Within r2SCAN, YHgPb [I4/mmm, tetragonal] is found to have a mean atomic volume of 26.7 Å³/atom. ScNiAl5 [P4/mmm, tetragonal] was studied in r2SCAN, where its mean atomic volume equals 16.1 Å³/atom. Lu2CdTe4 [Fd-3m, cubic] was studied in r²SCAN+rVV10, where its mean atomic volume equals 33.7 Å³/atom. ZnBeSe2 [I-42d, tetragonal] was studied in r2SCAN, where its mean atomic volume equals 19.8 Å³/atom.